Calculated properties

We ran HISS on Ta on the Ca site (TaCa) (site 2 of 3) in trigonal Ca2MgAg3 intermetallic (space group P-3m1, no. 164) (1 in 12) and found that its mean density of states in a window of roughly ±0.4 eV centred on E_F is 0.437 states/eV per atom.